Simulation summary

HSE06 gives Si on C's site near the interface of nitrided SiO2 on 4H-SiC(11-20) (3.8 Å into the 4H-SiC from interface 2, at a site bonded to 4 Si) (remark: one site in one model; one charge is only metastable; this method missed its lab check) an ε(+2/+1) − E_VBM, 4H-SiC of -0.04 eV, an energy of the 4H-SiC CBM above the +2/+1 transition level of 3.17 eV, a (+2/+1) charge transition level above the VBM of amorphous SiO2 of 2.56 eV and a conduction band minimum of amorphous SiO2 minus the (+2/+1) charge transition level of 4.91 eV.